Simulation summary

crystal & system & theory & remark & smallest bonded C–H distance [Å] & d$_{max}$(C–H) [Å] & bond length d(C-C) [Å] & C-Ga bond distance [Å] & height h above the top non-H atom of the adsorbate-free slab [Å] \\
\hline
clean (100) surface of germanium with p(2×2) ordering of buckled dimers & C atom (in C4H10Ga; bonded to 2 H, C and Ga; one of 2 alike) of reacted GaEt3 (split into C4H10Ga (on Ge) and C2H5 (on Ge)), θ = 0.78 nm⁻² & r2SCAN+rVV10 & other products may be lower & 1.09 & 1.10 & 1.52 & 1.98 & 1.6 \\